Q: What does r2SCAN give for the hexagonal Li2S(11-20) surface (P6_3/mmc) (film 3.9 angstroms in thickness) (remark: doubtful)?
A: The avg. NN distance rNN is 2.323 Å and the smallest interatomic separation is 2.323 Å.

Task: estimate the r2SCAN result for the monoclinic Ta9Nb2(110) surface (C2/m) (film 8.9 angstroms in thickness).
Answer: avg. NN distance rNN 2.733 Å, slab thickness d between the centres of the outermost atoms 7.875 Å and smallest interatomic separation 2.625 Å